We ran HISS + transition-state theory with r2SCAN prefactors on an O vacancy in amorphous In-Zn oxide (In:Zn = 1:1) (162-atom sample no. 2) (remark: a learned potential made the glass; not checked against measurements; the highest saddle's energy is only estimated) and found that its activation energy of the defect's diffusivity (charge +2, 100 to 400 °C) is 1.42 eV and its log10 of the diffusivity's Arrhenius prefactor in cm²/s (charge +2, 100 to 400 °C) is -2.6.
We ran transition-state theory on r2SCAN+rVV10 on the reaction Si-O + NH3 → Si-NH2 + H-O of one molecule with one Si-O bond in amorphous SiOCN with 11% H (modelled as Si40O40N18C10H14) (at one 1.65 Å bond picked for a low transition state and for a low product, with the attacked Si bonded to 2 O and 2 N, and the leaving O to 2 Si at an angle of 134° to the bond) (remark: not checked against measurements; the glass is a bond-switching model; may be several orders of magnitude too high; no tunnelling or back reaction) and found that its log10 of the rate constant in s⁻¹ (once the molecule is beside the bond, 25 °C) is -4.9 and its log10 of the rate per bond in s⁻¹ (in equilibrium with the gas at 1 bar, 25 °C) is -4.9.
When the reaction 3 Ir(acac)3(g) + 5/3 Si3H8(g) → Ir3Si5(s) + 9/2 CH3CHCH2(g) + 9 CH2CO(g) + 9/2 C2H4(g) + 9/2 CO2(g) + 20/3 H2(g) (acac: acetylacetonate) is calculated with optB88-vdW//rev-vdW-DF2 (remark: this method missed its lab check, putting depositions too far uphill), the electronic reaction energy is 9.93 eV, the reaction free energy with each gas at 1 bar (200 °C) is -10.07 eV, the reaction free energy with each gas at 1 bar (300 °C) is -13.79 eV and the reaction free energy with each gas at 1 bar (400 °C) is -17.48 eV.
We ran GGA-PBEsol on a Zn-vacancy complex in cubic Rh (rhodium) (Fm-3m) (at the lowest point of the migration energy curve) (remark: a rival form or path lies close; this method missed its lab check) and found that its lowest principal value of the elastic dipole (positive if it expands the crystal) is -9.0 eV, its middle principal value of the elastic dipole (positive if it expands the crystal) is -8.6 eV and its highest principal value of the elastic dipole (positive if it expands the crystal) is -8.2 eV.